| Compound | System | Functional | Average distance from magnesium to the coordinated carboxyl oxygen [Å] | Mean Mg–OH bond length (ligand alcohol OH) [Å] | Average magnesium–hydroxide bond distance [Å] | Mg–water bond distance (avg.) [Å] | Number of hydrogen bonds accepted from the solute by outer-shell water molecules | Count of accepted hydrogen bonds from outer-sphere water |
|---|---|---|---|---|---|---|---|---|
| aqueous [Mg(C6H5O7)(OH)(H2O)2]²⁻ ion | octahedral, singlet, ligand bound by 1 alcohol OH and 2 carboxyl O, protonated at coordinated alcohol O; ligand, in any protonation state: citrate | B3LYP-D4/C-PCM with 12 explicit outer waters | 2.104 | 2.123 | 1.994 | 2.104 | 4 | 13 |